DFT results

HSE06 hybrid DFT gives S at the Se site of a free-standing 2H-phase Janus MoSSe monolayer a most stable charge with Fermi level in mid gap of 0.00 e and an only stable charge of 0.00 e.
rev-vdW-DF2 gives isolated oxygen adatom on an unsupported 2H-MoSe2 monolayer a most stable charge with Fermi level in mid gap of 0.00 e.
dielectric-dependent range-separated hybrid r2SCAN predicts that Cd substitutional at the Sn site of freestanding single-layer 1T-SnS2 has a most stable charge with Fermi level in mid gap of 0.00 e, a highest stable charge of 1 e and a lowest stable charge of -2 e.
rev-vdW-DF2 predicts that P on Se's site in free-standing monolayer 1T-HfSe2 has a most stable charge with Fermi level in mid gap of -1 e.